First-principles data

When Vac_Sr⁰ in intermetallic SrAg₅ [P6/mmm, #191] (at the Sr-rich extreme) is calculated with DFT (r2SCAN), the formation energy is 2.48 eV.
When a neutral Sb vacancy in NiAs-type PtSb [P63/mmc] (Sb-rich) is calculated with DFT (r2SCAN), the formation energy is 1.51 eV.
We ran r²SCAN+rVV10 on a neutral Ga vacancy in AgCd2GaTe4 [I-42m] (Ga-rich) and found that its formation energy is 3.00 eV.
When Vac_Y⁰ in Gd₃Y₅O₁₂ (gadolinium yttrium oxide) [P1, #1] (Wyckoff position 1a at (0.97, 0.18, 0.72), Y-rich limit) is calculated with DFT (r2SCAN), the formation energy is 13.68 eV.
When Vac_Se⁰ in ordered GeSe₀.₂₅S₀.₇₅ [P-1, #2] (at the Se-rich extreme) is calculated with r²SCAN+rVV10, the formation energy is 2.32 eV.
When Vac_Mo⁰ in intermetallic Mo₃Al₈ [C2/m, #12] (Wyckoff position 2a at (0, 0, 0), Mo-rich limit) is calculated with DFT (r2SCAN), the formation energy is 2.27 eV.
When a neutral Ge vacancy in Y6Ge3S14 [P3] (site 1c at 2/3 1/3 0.22, Ge-rich) is calculated with DFT (r2SCAN), the formation energy is -0.67 eV.
We ran DFT (r2SCAN) on a neutral Y vacancy in YScO3 [Pnma] (Y-rich) and found that its formation energy is 12.93 eV.
When a neutral Ca vacancy in Ca3NbN3 [Cmcm] (site 4c at 0 0.11 0.25, Ca-rich) is calculated with DFT (r2SCAN), the formation energy is 3.51 eV.
We ran r²SCAN+rVV10 on a neutral S vacancy in LaBi3S6 [P21/m] (site 2e at 0.58 0.25 0.41, S-rich) and found that its formation energy is 1.95 eV.
When Vac_B⁰ in SrAl₂O(BO₃)₂ [R-3c, #167] (at the B-rich extreme) is calculated with DFT (r2SCAN), the formation energy is 10.67 eV.
When Vac_Y⁰ in La₃YO₆ (lanthanum yttrium oxide) [Ia-3, #206] (at the Y-rich extreme) is calculated with DFT (r2SCAN), the formation energy is 13.00 eV.
We ran r²SCAN+rVV10 on Vac_Te⁰ in Cs₃CeHo₂Te₆ (cesium cerium holmium telluride) [C2/m, #12] (4i site at (0.22, 0, 0.69), Te-rich conditions) and found that its formation energy is 4.31 eV.
When Vac_Ru⁰ in CsCl-type TiRu (at the Ru-rich extreme) is calculated with DFT (r2SCAN), the formation energy is 2.92 eV.
We ran DFT (r2SCAN) on Vac_In⁰ in InAl₂N₃ (indium aluminum nitride) [Cmc2₁, #36] (at the In-rich extreme) and found that its formation energy is 6.11 eV.
We ran DFT (r2SCAN) on a neutral Nb vacancy in C15 NbCo2 [Fd-3m] (Nb-rich) and found that its formation energy is 2.59 eV.
When Vac_Ge⁰ in ordered NiGe₀.₁₂₅Si₀.₈₇₅ [P-1, #2] (at the Ge-rich extreme) is calculated with DFT (r2SCAN), the formation energy is 1.26 eV.
When a neutral B vacancy in alpha-WB [I41/amd] (B-rich) is calculated with DFT (r2SCAN), the formation energy is 0.33 eV.
When a neutral O vacancy in Bi12VO20 [I23] (site 24f at 0.01 0.37 0.25, O-rich) is calculated with r²SCAN+U, the formation energy is 2.72 eV.
When Vac_Bi⁰ in BiSiTe₃ [P-31m, #162] (at the Bi-rich extreme) is calculated with r²SCAN+rVV10, the formation energy is 2.34 eV.
When Vac_Ir⁰ in Y₂Ir₃Si₅ (yttrium iridium silicide) [Ibam, #72] (Wyckoff position 4a at (0, 0, 0.25), Ir-rich limit) is calculated with DFT (r2SCAN), the formation energy is 2.91 eV.
When Vac_B⁰ in YRh₂B₂C [I4/mmm, #139] (at the B-rich extreme) is calculated with DFT (r2SCAN), the formation energy is 1.32 eV.
We ran DFT (r2SCAN) on Vac_Ba⁰ in Ba₂YAg₅S₆ (barium yttrium silver sulfide) [C2/m, #12] (at the Ba-rich extreme) and found that its formation energy is 6.38 eV.
We ran DFT (r2SCAN) on Vac_C⁰ in Ti₅C₄N [Immm, #71] (Wyckoff position 4j (0.5, 0, 0.1), C-rich limit) and found that its formation energy is 0.72 eV.